First-principles data

When Hf$_2$TiSiO$_8$ (space group No. 82) is calculated with r2SCAN, the shear modulus is 55 GPa and the Young's modulus is 152 GPa.
We ran r²SCAN+rVV10 on Ca$_3$GeCl$_3$ (space group No. 221) and found that its shear modulus is 21 GPa and its Young's modulus is 53 GPa.
When NiCu7 (space group Fm-3m) is calculated with r2SCAN, the shear modulus is 64 GPa and the Young's modulus is 170 GPa.
When MnBe2B2 (space group C2/m) is calculated with r2SCAN, the shear modulus is 112 GPa and the Young's modulus is 268 GPa.
When TiTeSe (space group No. 156) is calculated with r²SCAN+rVV10, the shear modulus is 22 GPa and the Young's modulus is 53 GPa.
When Li6Cd5SnSb4 (space group I-4) is calculated with r²SCAN+rVV10, the shear modulus is 26 GPa and the Young's modulus is 65 GPa.
When YScTe$_2$ (space group No. 164) is calculated with r2SCAN, the shear modulus is 35 GPa and the Young's modulus is 89 GPa.
We ran r2SCAN on Mn$_4$CoPd$_3$ (space group No. 229) and found that its shear modulus is 56 GPa and its Young's modulus is 149 GPa.
We ran r2SCAN on W$_3$Al (space group No. 223) and found that its shear modulus is 155 GPa and its Young's modulus is 390 GPa.
When Ba$_2$SrNi$_3$O$_9$ (space group No. 167) is calculated with r²SCAN+U+rVV10, the shear modulus is 60 GPa and the Young's modulus is 154 GPa.
We ran r²SCAN+rVV10 on Li$_2$HgSiSe$_4$ (space group No. 111) and found that its shear modulus is 15 GPa and its Young's modulus is 40 GPa.
When ZnBe2Te3 (space group Imm2) is calculated with r²SCAN+rVV10, the shear modulus is 36 GPa and the Young's modulus is 89 GPa.
When LaYZnGaGeAsO$_2$ (space group No. 160) is calculated with r²SCAN+rVV10, the shear modulus is 46 GPa and the Young's modulus is 118 GPa.
We ran r2SCAN on SrMgMo$_4$O$_{14}$ (space group No. 2) and found that its shear modulus is 20 GPa and its Young's modulus is 48 GPa.
When Cu$_5$Al$_9$TiS$_{20}$ (space group No. 12) is calculated with r2SCAN, the shear modulus is 38 GPa and the Young's modulus is 101 GPa.
When TlSbTeO$_6$ (space group No. 74) is calculated with r²SCAN+rVV10, the shear modulus is 86 GPa and the Young's modulus is 213 GPa.
When Co$_5$Te$_8$ (space group No. 164) is calculated with r2SCAN, the shear modulus is 35 GPa and the Young's modulus is 89 GPa.
When TiBeSi (space group No. 62) is calculated with r2SCAN, the shear modulus is 123 GPa and the Young's modulus is 287 GPa.
We ran r2SCAN on Li5AgIn4Al2Te12 (space group C2) and found that its shear modulus is 13 GPa and its Young's modulus is 34 GPa.
We ran r2SCAN on CaRuO3 (space group Pnma) and found that its shear modulus is 83 GPa and its Young's modulus is 219 GPa.
We ran r²SCAN+U on Gd$_3$Ni$_2$TaO$_9$ (space group No. 14) and found that its shear modulus is 79 GPa and its Young's modulus is 205 GPa.
When LiPr$_4$Ga$_{12}$ (space group No. 229) is calculated with r2SCAN, the shear modulus is 36 GPa and the Young's modulus is 90 GPa.
When Zr$_{13}$Tc$_2$ (space group No. 87) is calculated with r2SCAN, the shear modulus is 23 GPa and the Young's modulus is 63 GPa.
When BaLu2O4 (space group Pnma) is calculated with r2SCAN, the shear modulus is 71 GPa and the Young's modulus is 181 GPa.
We ran r2SCAN on LiBe$_2$AlSe$_4$ (space group No. 82) and found that its shear modulus is 35 GPa and its Young's modulus is 89 GPa.
When InAlP$_2$ (space group No. 112) is calculated with r²SCAN+rVV10, the shear modulus is 42 GPa and the Young's modulus is 107 GPa.
We ran PBEsol on MgNi2H4 (space group Cmcm) and found that its shear modulus is 28 GPa and its Young's modulus is 79 GPa.
When BaScGe$_2$ (space group No. 63) is calculated with PBEsol, the shear modulus is 20 GPa and the Young's modulus is 52 GPa.
When CaCdO2 (space group P4/mmm) is calculated with r2SCAN, the shear modulus is 69 GPa and the Young's modulus is 177 GPa.
When pyrite-type MgSe$_2$ (space group No. 205) is calculated with r2SCAN, the shear modulus is 34 GPa and the Young's modulus is 84 GPa.
We ran r2SCAN on La$_2$IrSi$_3$ (space group No. 191) and found that its shear modulus is 65 GPa and its Young's modulus is 161 GPa.
We ran r2SCAN on Mn$_3$Al$_{18}$C$_{11}$ (space group No. 13) and found that its shear modulus is 95 GPa and its Young's modulus is 234 GPa.